Calculations on a lone Co adatom on an Cu-doped Co(0001) surface (1/4 of top-layer sites substituted) with RPBE (remark: the added element's arrangement is assumed) yield a nearest-neighbor Co distance at the saddle point of the minimum-barrier hop of 2.18 angstrom, a saddle-point height over the outermost atom of the clean surface, lowest-energy hopping path of 1.65 angstrom, a Bader charge at the transition state of the lowest-barrier hop of 0.11 e and an adatom spin moment magnitude (Hirshfeld) at the lowest-barrier hopping saddle point of 2.19 Bohr magnetons.